Computed values

alpha-Al2O3 (R-3c), C on O's site next to Hf on Al's site, charge 0, spin 1/2, about C1 symmetry, nucleus: O with 4 Al at 1.87 to 1.94 Å, 2.83 Å from the atom with the most spin / DFT-HSE06 / principal ¹⁷O hyperfine value (smallest in size): -3.41 MHz / principal ¹⁷O hyperfine value (middle in size): -3.44 MHz / principal ¹⁷O hyperfine value (largest in size): -9.55 MHz / core-polarization part of the isotropic ¹⁷O hyperfine coupling: 1.34 MHz
HfO2 (Pca21), Ti on Hf's site next to Y on Hf's site, charge 0, spin 1/2, about C1 symmetry, nucleus: O with 3 Hf at 2.05 to 2.15 Å, 2.71 Å from the atom with the most spin / DFT-HSE06 (remark: a lower, rearranged state exists; the electron may be partly the host's own) / principal ¹⁷O hyperfine value (smallest in size): 0.13 MHz / principal ¹⁷O hyperfine value (middle in size): 0.34 MHz / principal ¹⁷O hyperfine value (largest in size): -17.5 MHz / core-polarization part of the isotropic ¹⁷O hyperfine coupling: 4.85 MHz